At the r2SCAN with spin–orbit coupling level, K<sub>5</sub>BrO<sub>6</sub> (#12) shows a r2SCAN+SOC band gap of 1.28 eV.

At the r2SCAN with spin–orbit coupling level, Na3InV2O8 (C2/m) shows a r2SCAN+SOC band gap of 3.72 eV.

According to r2SCAN with spin–orbit coupling, C<sub>12</sub>H<sub>8</sub>Cl<sub>2</sub>N<sub>2</sub> (#14) has a r2SCAN+SOC band gap of 2.03 eV.

According to r2SCAN with spin–orbit coupling, Ba<sub>2</sub>SrSnSe<sub>4</sub> (#10) has a r2SCAN+SOC band gap of 1.98 eV.

At the r2SCAN with spin–orbit coupling level, SrSc<sub>2</sub>S<sub>4</sub> (#62) shows a r2SCAN+SOC band gap of 1.71 eV.

According to r2SCAN with spin–orbit coupling, Ba<sub>2</sub>(BO<sub>3</sub>)Cl (#164) has a r2SCAN+SOC band gap of 3.88 eV.

At the r2SCAN with spin–orbit coupling level, Tl<sub>4</sub>GaBr<sub>5</sub> (#139) shows a r2SCAN+SOC band gap of 1.98 eV.

According to r2SCAN with spin–orbit coupling, C<sub>9</sub>H<sub>6</sub>Br<sub>2</sub>Cl<sub>2</sub>N<sub>4</sub>O<sub>2</sub> (#2) has a r2SCAN+SOC band gap of 0.96 eV.

At the r2SCAN with spin–orbit coupling level, KLiIn2O4 (Cmcm) shows a r2SCAN+SOC band gap of 1.80 eV.

At the r2SCAN with spin–orbit coupling level, K3AlBi2 (Ibam) shows a r2SCAN+SOC band gap of 0.39 eV.

According to r2SCAN with spin–orbit coupling, AuCl<sub>3</sub> (#14) has a r2SCAN+SOC band gap of 1.39 eV.

At the r2SCAN with spin–orbit coupling level, CsTlSiSeS<sub>2</sub> (#12) shows a r2SCAN+SOC band gap of 2.63 eV.

At the r2SCAN with spin–orbit coupling level, AlH<sub>5</sub> (#10) shows a r2SCAN+SOC band gap of 2.80 eV.

At the r2SCAN with spin–orbit coupling level, CaAg2HfF8 (Pmmm) shows a r2SCAN+SOC band gap of 2.88 eV.

According to r2SCAN with spin–orbit coupling, Pb<sub>2</sub>SeI<sub>2</sub> (#166) has a r2SCAN+SOC band gap of 0.94 eV.

At the r2SCAN with spin–orbit coupling level, CaYAgTe<sub>2</sub>S (#63) shows a r2SCAN+SOC band gap of 0.97 eV.

At the r2SCAN with spin–orbit coupling level, PbBiO<sub>2</sub>I (#107) shows a r2SCAN+SOC band gap of 1.62 eV. When PbBiO2I (I4/mmm) is measured, the band gap is 1.9 eV.

According to r2SCAN with spin–orbit coupling, TlAgCd2Cl8 (P2/m) has a r2SCAN+SOC band gap of 0.77 eV.

At the r2SCAN with spin–orbit coupling level, RaMg<sub>2</sub>H<sub>6</sub> (#123) shows a r2SCAN+SOC band gap of 2.92 eV.

According to r2SCAN with spin–orbit coupling, Sr3Cu2Cd2Sb4 (P-3m1) has a r2SCAN+SOC band gap of 0.24 eV.

At the r2SCAN with spin–orbit coupling level, CsRb<sub>5</sub>H<sub>6</sub> (#12) shows a r2SCAN+SOC band gap of 3.12 eV.

According to r2SCAN with spin–orbit coupling, NaH<sub>2</sub>PO<sub>4</sub> (#14) has a r2SCAN+SOC band gap of 6.10 eV.

At the r2SCAN with spin–orbit coupling level, Na<sub>2</sub>CaSbH (#123) shows a r2SCAN+SOC band gap of 0.75 eV.

According to r2SCAN with spin–orbit coupling, C7H8O (P21) has a r2SCAN+SOC band gap of 4.13 eV.

According to r2SCAN with spin–orbit coupling, La<sub>2</sub>Si<sub>2</sub>O<sub>7</sub> (#14) has a r2SCAN+SOC band gap of 5.16 eV.

According to r2SCAN with spin–orbit coupling, (NH4)2SrFe(CN)6·2H2O (#15) has a r2SCAN+SOC band gap of 4.71 eV.

At the r2SCAN with spin–orbit coupling level, Rb<sub>4</sub>Au<sub>2</sub>AsP (#38) shows a r2SCAN+SOC band gap of 1.08 eV.

At the r2SCAN with spin–orbit coupling level, RbOH (#36) shows a r2SCAN+SOC band gap of 4.33 eV.

According to r2SCAN with spin–orbit coupling, LaAgO3 (Pbcm) has a r2SCAN+SOC band gap of 1.54 eV.

According to r2SCAN with spin–orbit coupling, Cs<sub>4</sub>Mo<sub>5</sub>O<sub>15</sub>(P<sub>2</sub>O<sub>7</sub>) (#20) has a r2SCAN+SOC band gap of 3.67 eV.

At the r2SCAN with spin–orbit coupling level, K2YGaBr6 (R3) shows a r2SCAN+SOC band gap of 3.48 eV.

At the r2SCAN with spin–orbit coupling level, CaSnF<sub>6</sub> (#149) shows a r2SCAN+SOC band gap of 6.56 eV.